DFT results

* [Ru(C2H3O2)2(OH)(H2O)3] in aqueous solution, octahedral, doublet, ligand bound by 2 carboxyl O; ligand, in any protonation state: acetate: B3LYP-D4/C-PCM with 12 explicit outer waters mean ruthenium–carboxyl oxygen bond length 2.066 Å, mean bond length ⟨Ru–OH⟩ 1.967 Å, mean Ru–O(aqua) distance 2.084 Å, number of solute–outer water hydrogen bonds with the solute as donor 5, number of hydrogen bonds donated to the solute by outer-shell water molecules 8